With LDA, we obtain for tetragonal Cs4TiSnCl12 (space group P4/mmm, no. 123) (remark: doubtful) a hole effective mass mh* harmonically averaged over directions of 1.490 m_0.

With PBE, we obtain for hexagonal In2PCl (space group P-6m2, no. 187) a hole effective mass mh* harmonically averaged over directions of 1.290 m_0.

Calculations on cubic lead(II) titanate (space group Pm-3m, no. 221) (at the lattice parameters of PbHfO3) with PBE (remark: doubtful) yield a hole effective mass mh* harmonically averaged over directions of 1.768 m_0.

Calculations on trigonal HfSiC2 (space group P3m1, no. 156) (at the lattice parameters of TiSiC2) with WC yield a hole effective mass mh* harmonically averaged over directions of 0.553 m_0.

Calculations on Pb2SnTiO6 (space group P4mm) with r2SCAN yield a hole effective mass mh* harmonically averaged over directions of 0.665 m_0.

Calculations on trigonal Sn2GeSeTe2 (space group P3m1, no. 156) (under +4.5% shear between [1-100] and [0001]) with PBE (remark: doubtful: the gap is so narrow that the bands may be inverted) yield a hole effective mass mh* harmonically averaged over directions of 0.148 m_0.

With PBE, we obtain for tetragonal La2SbF2Cl (space group P4mm, no. 99) (remark: doubtful: the gap is so narrow that the bands may be inverted) a hole effective mass mh* harmonically averaged over directions of 0.233 m_0.

Calculations on orthorhombic titanium orthosilicate (space group Cmmm, no. 65) (-1% (001) biaxial strain) with r2SCAN yield a hole effective mass mh* harmonically averaged over directions of 1.625 m_0, a strain-induced change in total energy of 2.772 meV atom⁻¹ and a ⟨σ∥⟩ (tension positive) of -4.980 GPa.

Calculations on tetragonal CdSc2Te4 (space group I-4, no. 82) with PBE yield a hole effective mass mh* harmonically averaged over directions of 2.486 m_0.

With LDA, we obtain for rhombohedral lead zirconate titanate 50/50 (space group R3m, no. 160) (-0.5% (0001) biaxial strain) a hole effective mass mh* harmonically averaged over directions of 0.616 m_0.

With PBE, we obtain for cubic C4A3 (space group I-43m, no. 217) (remark: doubtful) a hole effective mass mh* harmonically averaged over directions of 7.180 m_0.

With PBE, we obtain for spinel magnesium gallium oxide (ε_biax = -3% in the (001) plane, all other strains zero) a hole effective mass mh* harmonically averaged over directions of 1.418 m_0, a strain-induced change in total energy of 22.73 meV atom⁻¹ and a ⟨σ∥⟩ (tension positive) of -11.85 GPa.

Calculations on monoclinic SnHfSiO6 (space group P2, no. 3) (+3% strain along [010], no Poisson relaxation) with PBEsol (remark: doubtful) yield a hole effective mass mh* harmonically averaged over directions of 3.175 m_0.

With BLYP, we obtain for monoclinic In2Ga3AlN6 (space group Cm, no. 8) (ε_biax = +1.5% in the (100) plane, all other strains zero) (remark: doubtful) a hole effective mass mh* harmonically averaged over directions of 0.345 m_0.

With PBE, we obtain for rocksalt magnesium selenide (space group Fm-3m, no. 225) a hole effective mass mh* harmonically averaged over directions of 0.352 m_0.

Calculations on monoclinic ordered InTe0.5S0.5 (space group Cm, no. 8) with PBE yield a hole effective mass mh* harmonically averaged over directions of 0.885 m_0 and a ΔE vs. Pmn21 order of -3.039 meV atom⁻¹.

Calculations on a sheet of MoSTe (+1% uniaxial strain along a shortest lattice vector) with r2SCAN yield a hole effective mass mh* harmonically averaged over directions of 3.087 m_0, a strain-induced change in total energy of 1.016 meV atom⁻¹ and a uniaxial stress (tension positive) of 0.991 N/m.

Calculations on monoclinic InGaAl2P4 (space group Cm, no. 8) (-4.5% (001) biaxial strain) with PBEsol yield a hole effective mass mh* harmonically averaged over directions of 0.286 m_0, a strain-induced change in total energy of 40.75 meV atom⁻¹ and a ⟨σ∥⟩ (tension positive) of -6.913 GPa.

Calculations on monoclinic Ba3Al2SnO8 (space group Cm, no. 8) with PBEsol yield a hole effective mass mh* harmonically averaged over directions of 1.901 m_0.

Calculations on trigonal WMoS2Se2 (space group P3m1, no. 156) (+1% uniaxial deformation along [11-20]) with GLLB-SC yield a hole effective mass mh* harmonically averaged over directions of 0.760 m_0.

Calculations on monoclinic MgSn5O6 (space group Cm, no. 8) (+2.4% uniaxial deformation along [010]) with r2SCAN yield a hole effective mass mh* harmonically averaged over directions of 0.920 m_0, a strain-induced change in total energy of 5.447 meV atom⁻¹ and a σ (uniaxial, tension positive) of 4.326 GPa.

Calculations on monoclinic Y2HgZrO6 (space group P21/c, no. 14) with PBE yield a hole effective mass mh* harmonically averaged over directions of 1.582 m_0.

Calculations on PbGe3Se4 (space group Cm) with r2SCAN (remark: doubtful) yield a hole effective mass mh* harmonically averaged over directions of 0.139 m_0.

With GFN1-xTB (tight binding), we obtain for rutile (titanium(IV) oxide) (+2.4% (110) biaxial strain) a hole effective mass mh* harmonically averaged over directions of 0.843 m_0, a strain-induced change in total energy of 11.25 meV atom⁻¹ and a ⟨σ∥⟩ (tension positive) of 7.718 GPa. In the lab, unstrained TiO2 (anatase, I41/amd) shows a hole mass of 0.8 m_e (298 K).